Simulation summary

O vacancy near the SiO2/4H-SiC interface on the polar basal-plane faces, 0.9 Å into the amorphous SiO2 from interface 1, the Si face, (0001), of 4H-SiC against SiO2, total charge 0, reaction: Si-Si + H2O → Si-OH + H-Si
functional: r2SCAN meta-GGA
remark: one path at one site in one model; the bonds that change differ from those named; an end point may not be fully relaxed; not checked against measurements
reaction energy (final less initial state): -0.25 eV

regular O site near the interface of a-Al2O3 deposited on bixbyite In2O3(001), 1.9 Å into the amorphous Al2O3 from interface 1, total charge +1, reaction: O-H → H on another O, sought towards the channel's middle
functional: HISS
remark: one path at one site in one model; the reactants have a lower arrangement; the products have a lower arrangement; not checked against measurements
reaction energy (final less initial state): -0.31 eV

regular aluminum-oxygen bond near the interface of amorphous Al2O3 on amorphous InGaZn4O7, 2.9 Å into the amorphous Al2O3 from interface 1, total charge 0, reaction: Al-O + H2O → Al-OH + H-O
functional: r2SCAN+rVV10
remark: one path at one site in one model; the bonds that change differ from those named; not checked against measurements
reaction energy (final less initial state): 0.45 eV

threefold-coordinated Ga atom with one dangling bond and three As neighbours, near the interface between HfO2 and GaAs(110), 1.0 Å into the GaAs from interface 2, the lower (110) face of GaAs against HfO2, total charge 0, reaction: Ga• + HF → Ga-F + H
functional: HSE06 hybrid DFT
remark: one path at one site in one model; the released atom ends up bonded, not free; not checked against measurements
reaction energy (final less initial state): -0.83 eV

Si dangling bond (backed by two Si and one O) near the interface of SiO2 on Si(001) (model 3), 0.7 Å into the Si from interface 2, total charge 0, reaction: Si• + HF → Si-F + H
functional: r2SCAN+rVV10
remark: one path at one site in one model; the released atom ends up bonded, not free; not checked against measurements
reaction energy (final less initial state): -0.93 eV

threefold-coordinated Ga atom with one dangling bond and three N neighbours, near the interface between Si3N4 and GaN(1-100), 0.7 Å into the GaN from interface 1, total charge 0, reaction: Ga• + H2 → Ga-H + H
functional: HISS
remark: one path at one site in one model; the end was held apart, and is no minimum; not checked against measurements
reaction energy (final less initial state): 1.07 eV

an N dangling bond (backed by three Ga) near the interface of SiO2 on the polar faces of GaN, 0.9 Å into the GaN from interface 2, the N face, (000-1), of GaN against SiO2, total charge 0, reaction: N• + H2 → N-H + H
functional: r2SCAN meta-GGA
remark: one path at one site in one model; not checked against measurements
reaction energy (final less initial state): -0.35 eV

an O vacancy near the interface of Si4O5N2 on Si(001), 0.8 Å into the amorphous Si4O5N2 from interface 1, total charge 0, reaction: among the atoms of Si-Si + H2, a step that breaks H-H and forms Si-H and Si-H
functional: r2SCAN meta-GGA
remark: one path at one site in one model; not checked against measurements
reaction energy (final less initial state): -2.08 eV